Task: estimate the SevenNet-l3i5 (machine-learned potential) result for TaWC (#156) (remark: without LO-TO splitting).
Answer: highest zone-center phonon 520 cm-1

Task: estimate the DFT (PBEsol) result for CuZrWO6 (#102) (biaxial ε∥ = -1%, (110) plane).
Answer: volume 11 Å³/atom

Q: What does PET-OMAD-S (machine-learned potential) give for TaNbN2 (#187) (biaxial ε∥ = -1%, (0001) plane)?
A: The volume is 10 Å³/atom.

Task: estimate the HSE06 hybrid DFT result for sulfur (S) (#152).
Answer: calculated band gap 3.0 eV
In the lab, S (orthorhombic, Fddd) shows a band gap of 2.6 eV.

Q: What does HSE06@PBE give for InGa2N3 (Cm) (-3% uniaxial strain along [010])?
A: The calculated band gap is 1.7 eV.

Q: What does DFT-LDA give for TlGa2P3 (#119)?
A: The lowest optical phonon at the zone centre (negative if imaginary) is 52.79 cm⁻¹.

Task: estimate the DFT (PBEsol) result for chalcopyrite cadmium germanium arsenide (biaxial ε∥ = -0.75%, (001) plane).
Answer: energy relative to the unstrained cell 0.751 meV/atom and mean in-plane stress, positive in tension -0.612 GPa

Task: estimate the DFT (PBEsol) result for NaLiAl2O4 (#12) ([001]–[010] shear strain: +1.2%).
Answer: lowest optical phonon at the zone centre (negative if imaginary) 177.5 cm⁻¹

Q: What does SCAN give for alpha-sodium disulfide (#189)?
A: The calculated band gap is 1.2 eV.

Q: What does r2SCAN meta-GGA give for cubic K2SnBr6 (Fm-3m) (+1.5% biaxial strain in the (001) plane)?
A: The calculated band gap is 1.5 eV.

Task: estimate the r2SCAN meta-GGA result for V2Nb3Ta2C7 (#160) (under uniaxial strain of -2% in the [0001] direction).
Answer: mean transverse strain 0.557 %

Q: What does MACE-MPA-0 (machine-learned potential) give for HfZr2NbO8 (#115) (under uniaxial strain of +3% in the [100] direction)?
A: The energy relative to the unstrained cell is 5.230 meV/atom and the uniaxial stress, positive in tension is 4.849 GPa.